Compound & Case & Theory & Remark & qB(reacting C, TS) from Bader charge analysis [e] & qB(reacting H, TS) from Bader charge analysis [e] \\
\hline
clean Ru(0001) & reaction Ru(EtCp)2 → C14H17Ru* + H* (by C-H scission; Ru(EtCp)2 = bis(ethylcyclopentadienyl)ruthenium) at a full inhibitor layer of methanesulfonic acid (bound by MeSO3H → CH3SO3* + ½ H2; 5.7 per nm²), cell footprint 1.57 nm² & r²SCAN+rVV10 & an inhibitor lifts off the surface, over an unknown barrier; includes a rearrangement of the surface; the inhibitors move aside, over an unknown barrier & -0.16 & 0.03 \\